First-principles data

zinc-blende GaP in F-43m, Mg on Ga's site next to O on P's site, charge -1, spin 1/2, about Cs symmetry by PBEsol on HSE06 geometries -> net unpaired spin on all gallium atoms combined 0.54 electrons, net unpaired spin on all magnesium atoms combined 0.04 electrons, net unpaired spin on all oxygen atoms combined 0.09 electrons, net unpaired spin on all phosphorus atoms combined 0.33 electrons
β-gallium oxide, N replacing O next to Sn replacing Ga, charge +1, spin 1/2, on the Ga site with 6 O at a mean 2.00 Å and the O site with 3 Ga at a mean 1.87 Å, about Cs symmetry by DFT-HSE06 -> net unpaired spin on all gallium atoms combined -0.01 electrons, net unpaired spin on all nitrogen atoms combined 0.88 electrons, net unpaired spin on all oxygen atoms combined 0.13 electrons, net unpaired spin on all tin atoms combined 0.00 electrons
gallium nitride, Rh replacing Ga, charge -1, spin 3/2, about C3v symmetry by PBEsol on HSE06 geometries -> net unpaired spin on all gallium atoms combined 0.19 electrons, net unpaired spin on all nitrogen atoms combined 0.95 electrons, net unpaired spin on all rhodium atoms combined 1.86 electrons